{"compound": "m-zirconium dioxide", "system": "Ga–F defect pair (Ga_Zr–F_i), charge -1, spin 1/2, about C1 symmetry, nucleus: Zr with 8 O at 2.05 to 2.36 Å, 2.22 Å from the atom with the most spin", "method": "DD-PBE0 on HSE06 geometries", "remark": "this charge is never the stable one; the isotropic part lacks core polarization", "axial ⁹¹Zr hyperfine coupling b (A∥ = a + 2b) [MHz]": 0.39}